crystal & symmetry & case & theory & ionization potential [eV] & expt. \\
\hline
orthorhombic GaLiGeO₄(110) & Imma & - & r²SCAN & 6.61 & - \\
monoclinic Sc₂GeO₅(100) & C2/c & - & r²SCAN+rVV10 & 6.78 & - \\
tetragonal In₂AgSbTe₂(001) & I-4m2 & - & r²SCAN & 5.05 & - \\
tetragonal ZnYAsO(102) & P4/nmm & - & r²SCAN & 3.87 & - \\
trigonal CoCaIO₆(0001) & P312 & NSP calculation & r²SCAN & 3.70 & - \\
Cu2CdO4 & I41/a & (211) surface & r²SCAN & 6.16 & - \\
rutile MgF₂(110) & - & - & r²SCAN & 9.29 & - \\
tetragonal BeHg₄Se₅(100) & I-4 & - & r²SCAN+rVV10 & 5.49 & - \\
ThCr2Si2-type Zn₂BaAs₂(103) & - & - & r²SCAN+rVV10 & 3.87 & - \\
rhombohedral SnCa₃N₃(3-2-12) & R-3 & - & r²SCAN & 3.10 & - \\
Ba2NiUO6 & Fm-3m & (110) surface & r²SCAN+U & 5.40 & - \\
orthorhombic MgSrSi(101) & Pnma & - & r²SCAN & 2.46 & - \\
orthorhombic LuLaO₃(100) & Pnma & - & r²SCAN & 5.46 & - \\
CdGeO₃ ilmenite(0001) & R-3 & - & r²SCAN & 5.81 & - \\
spinel Ni₂GeO₄(100) & - & - & r²SCAN+U & 6.97 & - \\
AlSb & F-43m & (110) surface & r²SCAN & 5.08 & ionisation energy = 5.22 eV (single crystal, (110) face, 2e+17 carriers per cm³, 300 K, p-type, photoemission threshold) \\